At the evGW0@PBEsol level, LaYCN2O2 (P3m1) (under 15 GPa pressure) shows a computed electronic band gap of 5.48 eV. At the HSE level, HfZrLiAg (P4mm) shows a computed electronic band gap of 0.00 eV. At the DD-RSH-CAM level, HgRh2O4 (Fd-3m) shows a computed electronic band gap of 2.32 eV. At the optB86b-vdW level, Co4HfNbSi4 (Cmmm) (+2.4% uniaxial strain along [100], other dimensions held) shows a computed electronic band gap of 0.00 eV. At the HSEsol level, Al3NP2 (P63mc) (under 5 GPa pressure) shows a computed electronic band gap of 0.90 eV. At the evGW@r2SCAN level, K3AuSe2 (R-3c) shows a computed electronic band gap of 4.48 eV. According to HSE, LiAg4F5 (I4/m) (remark: doubtful: this method may have relaxed the cell to another structure than the given one) has a computed electronic band gap of 1.79 eV. According to PBEsol+SOC, Ti3Si (Pmmn) has a computed electronic band gap of 0.00 eV.